Simulation summary

| compound | symmetry | method | remark | energy relative to the composition-weighted average of GdVO4 and DyVO4 in their I41/amd forms [meV/atom] |
|---|---|---|---|---|
| GdDyV2O8 | I-4m2, tetragonal | PBEsol | doubtful | 3.229 |